Simulation summary

## gaseous SnMe2(iPr)⁺, cation of: isopropyldimethyltin
ωB97M-V//ωB97X-D3(BJ) results
lowest-energy spin multiplicity: 1

## bare alpha-Al2O3 (0001), C atom (in CH3; bonded to 3 H, and to Al of the surface) of reacted AlHMe2 (split into CH3Al (on O), H (on Al) and CH3 (on Al)), coverage 0.73 × 10¹⁴ cm⁻²
HSE06 ΔSCF on r²SCAN+rVV10 geometries results
remark: not checked against measurements; other products may be lower
core-level C 1s binding-energy shift (relative to C bonded to 3 H and Al in gaseous AlHMe2): -2.02 eV